DFT-HSE06 predicts that Sb replacing Se (site 4 of 4) in La1 Se2 in Pma2 (substituted fraction x = 1/16) has a theoretical ε(lowest unoccupied) − ε(highest occupied) of 0.000 eV.

DFT-r2SCAN gives Ga replacing Si (site 1 of 2) in ordered Sn0.25Si0.25Ge0.5 in P-4m2 (substituted fraction x = 1/8) a theoretical ε(lowest unoccupied) − ε(highest occupied) of 0.000 eV.

CAM-B3LYP predicts that Cs replacing Rb in Br3 Rb1 Tl1 in R-3 (substituted fraction x = 1/6) has a theoretical ε(lowest unoccupied) − ε(highest occupied) of 4.428 eV.

revM06 gives Hg replacing Na (site 2 of 2) in Br6 Ca1 Na2 Sn1 in R3 (substituted fraction x = 1/6) a theoretical ε(lowest unoccupied) − ε(highest occupied) of 2.553 eV, a net spin magnetization integrated over the cell of 1 μB and a maximum atom-resolved spin moment of 0.458 μB.